Computed values

Crystal & Case & Method & Effective coordination number of nitrogen & Mean interatomic distance from N to its bonded neighbors [Å] \\
\hline
zb-AlN:Mg,Ta with Mg on 16.7% and Ta on 8.33% of cation sites & zero pressure, one Al$_{36}$Mg$_8$Ta$_4$N$_{48}$ SQS & r2SCAN+rVV10 & 3.8 & 1.917 \\
rock salt GaN with Li on 4.17% of the cation sites and Zr on 8.33% of the cation sites & stress-free, one quasi-random Ga42Zr4Li2N48 cell & r2SCAN+rVV10 & 5.8 & 2.119 \\
wurtzite AlN co-doped with B (8.33% of cation sites) and Y (8.33% of cation sites) & zero pressure, one Al$_{40}$B$_4$Y$_4$N$_{48}$ SQS & r2SCAN+rVV10 & 3.4 & 1.843 \\
Al$_{0.67}$Sc$_{0.33}$N:La (8.33 cat%), layered hexagonal structure with the layers fixed flat & film constrained in plane to the (0001) net of the wurtzite phase, equibiaxial strain -2%, alloy modeled by one Al$_{28}$Sc$_{16}$La$_4$N$_{48}$ SQS & r2SCAN+rVV10 & 3.3 & 1.912 \\